Calculated properties

At the PET-MAD-S 1.6 (machine-learned potential) level, orthorhombic Cd1 O4 Sn1 Zn1 in #74 ((010) plane strained biaxially by -1.6%) shows an E(ε) − E(0) of 4.791 meV per atom and a mean in-plane stress σ_∥ (positive = tensile) of -3.805 GPa.
According to GFN1-xTB (tight binding), rhombohedral Cu6 Pt1 in #166 ((0001) plane strained biaxially by -2%) has an E(ε) − E(0) of 4.430 meV per atom and a mean in-plane stress σ_∥ (positive = tensile) of -2.618 GPa.
According to MACE-MPA-0 (machine-learned potential), rocksalt SnSb (uniaxially strained by -0.5% along [001]) has an E(ε) − E(0) of 0.275 meV per atom and an axial stress under uniaxial loading (tensile positive) of -0.607 GPa.
According to PET-MAD-S 1.6+D3(BJ) (machine-learned potential), trigonal Ge1 O4 Si1 in #150 (uniaxially strained by -1% along [0001]) has an E(ε) − E(0) of 0.939 meV per atom and an axial stress under uniaxial loading (tensile positive) of -1.859 GPa.
At the PBEsol level, a nanosheet of Bi1 Ge1 Sb1 Te4 (ε = +3% along the shortest lattice translation, zero transverse strain) shows an E(ε) − E(0) of 5.192 meV per atom and a σ_2D (uniaxial, tensile positive) of 2.495 N/m.
At the SevenNet-l3i5 (machine-learned potential) level, a nanosheet of Bi4 Ge1 Sn1 Te8 (ε_biax = +3.6% in plane) shows an E(ε) − E(0) of 13.17 meV per atom and a mean in-plane 2D stress (positive = tensile) of 2.286 N/m.
At the MACE-MPA-0 (machine-learned potential) level, tetragonal Co1 Mo1 Si2 Zr1 in #119 ((001) plane strained biaxially by +1%) shows an E(ε) − E(0) of 1.725 meV per atom and a mean in-plane stress σ_∥ (positive = tensile) of 1.785 GPa.
At the Tersoff (force field) level, high quartz (SiO2) ((0001)-plane biaxial strain: +2%, cell clamped out of plane) shows an E(ε) − E(0) of 8.134 meV per atom and a mean in-plane stress σ_∥ (positive = tensile) of 4.428 GPa.